According to r2SCAN, trigonal PbSnGe2 (P3m1, No. 156) has a N(E) within ~0.4 eV of EF of 0.115 states/eV per atom. At the GFN1-xTB (tight binding) level, trigonal TaMo3S4Se4 (P3m1, No. 156) (remark: doubtful: it relaxed to a cell whose proportions differ from the given one's by over 8%) shows a N(E) within ~0.4 eV of EF of 0.265 states/eV per atom. At the LDA level, TaReS2Se2 (P3m1) shows a N(E) within ~0.4 eV of EF of 0.652 states/eV per atom and a largest on-site spin moment of 0.001 μ_B. According to PBE, trigonal Ti2ReMoS8 (P3m1, No. 156) has a N(E) within ~0.4 eV of EF of 0.334 states/eV per atom and a largest on-site spin moment of 0.472 μ_B. At the PBEsol level, Zr3TiN2 (Pm) (-2.4% biaxial strain in the (010) plane) shows a N(E) within ~0.4 eV of EF of 0.548 states/eV per atom, an E_strain of 22.43 meV atom⁻¹ and an average of the two in-plane principal stresses (tension taken as positive) of -10.27 GPa. At the PBEsol level, orthorhombic Mo2C (+3% biaxial strain parallel to (001), zero out-of-plane strain) shows a N(E) within ~0.4 eV of EF of 0.616 states/eV per atom, an E_strain of 47.18 meV atom⁻¹ and an average of the two in-plane principal stresses (tension taken as positive) of 18.89 GPa. At the PBE+U level, tetragonal CoBi2O6 (P4_2/mnm, No. 136) (with the lattice vectors of CoSb2O6) shows a N(E) within ~0.4 eV of EF of 0.203 states/eV per atom. According to PBEsol, tetragonal RhCo3Ni4Al8 (P4/mmm, No. 123) has a N(E) within ~0.4 eV of EF of 0.507 states/eV per atom. According to AM05, monoclinic Li2Pt7Pd7 (Cm, No. 8) (+1.6% biaxial strain parallel to (010), zero out-of-plane strain) has a N(E) within ~0.4 eV of EF of 1.131 states/eV per atom. According to PBE+D3, monoclinic Si8C7Ge (Pm, No. 6) ((100)-plane biaxial strain: -1%) has a N(E) within ~0.4 eV of EF of 0.077 states/eV per atom. According to PBEsol, tetragonal ordered Hf0.4Zr0.6S2 (I4/mmm, No. 139) has a N(E) within ~0.4 eV of EF of 0.246 states/eV per atom. According to PBE, tetragonal MnFe2Ni9 (P4/mmm, No. 123) has a N(E) within ~0.4 eV of EF of 0.841 states/eV per atom, a spin polarisation of the electronic states near the Fermi level of -40.42 % and a largest on-site spin moment of 3.344 μ_B. According to PBEsol, monoclinic ScRh6C2S2 (Pm, No. 6) ((100)-plane biaxial strain: +1%) has a N(E) within ~0.4 eV of EF of 0.590 states/eV per atom, an E_strain of 1.225 meV atom⁻¹ and an average of the two in-plane principal stresses (tension taken as positive) of 1.504 GPa. At the PBE level, a free-standing 2D crystal of NiO shows a N(E) within ~0.4 eV of EF of 0.854 states/eV per atom, a spin polarisation of the electronic states near the Fermi level of -46.35 %, a mean 2D Young's modulus of 89.92 N/m and a largest on-site spin moment of 0.920 μ_B. At the PBEsol level, orthorhombic C2SiN4 (Imma, No. 74) shows a N(E) within ~0.4 eV of EF of 0.075 states/eV per atom. According to LDA, Ge5SSe9 (P3m1) has a N(E) within ~0.4 eV of EF of 0.305 states/eV per atom.